Computed values

Zr16Cd5Ga5N8 in R3m was studied in DFT-r2SCAN, where its density equals 7.17 g/cm³, its formation energy with respect to competing phases equals 60 meV atom⁻¹, its cohesive energy equals 5.50 eV per atom and its Fermi-level density of states equals 0.34 per eV per atom.

Within DFT-r2SCAN, the (10-11) surface of ScHfMo3C5 in P63mc is found to have a surface energy γ of 2.63 J/m².

cubic NiRhAl2 in No. 225 was studied in DFT-PBEsol, where its E_f equals -0.82 eV per atom.

tetragonal TlAuS2 in No. 90 was studied in DFT-HSE06, where its bandgap calculated with spin–orbit coupling (SOC) equals 0.71 eV, its density equals 7.34 g/cm³ and its formation energy with respect to competing phases equals 41 meV atom⁻¹.

Within DFT-r2SCAN, V2B in I4/mcm is found to have a density of 6.00 g/cm³, a formation energy with respect to competing phases of 55 meV atom⁻¹, a cohesive energy of 5.79 eV per atom and a Fermi-level density of states of 0.58 per eV per atom.

Within r2SCAN+rVV10, lithium in an interstitial position in cubic SiB31P32 in No. 215 is found to have a Li binding energy (one added atom) of -1.84 eV, an intercalation voltage for one added Li atom of -1.84 V, a volume change on inserting one Li atom of 5.5 Å^3 and a total magnetic moment of the cell with one extra Li atom relative to the pristine cell of 0.00 μB.

Within DFT-r2SCAN, monoclinic Sc2Ta3C5 in No. 12 is found to have a rigidity modulus of 208 GPa and a tensile modulus of 496 GPa.

Within DFT-r2SCAN, ErPdCu4 in F-43m is found to have a rigidity modulus of 48 GPa and a tensile modulus of 128 GPa.

rhombohedral CsBe2ScAl6V2O18 in No. 166 was studied in DFT-r2SCAN, where its rigidity modulus equals 49 GPa and its tensile modulus equals 116 GPa.

When SiO2 (amorphous) is measured, the mean surface energy is 0.259 J/m² (296 K, heat of solution). Within DFT-r2SCAN, a (110) slab of rutile-type SiO2 is found to have a surface energy γ of 1.43 J/m².

tetragonal Fe4B6O13 in No. 121 was studied in r2SCAN+U, where its volume equals 9.3 Å^3/atom.

Within DFT-r2SCAN, tetragonal Ba3Bi2O6 in No. 139 is found to have a density of 7.23 g/cm³, a formation energy with respect to competing phases of 42 meV atom⁻¹ and a cohesive energy of 4.70 eV per atom.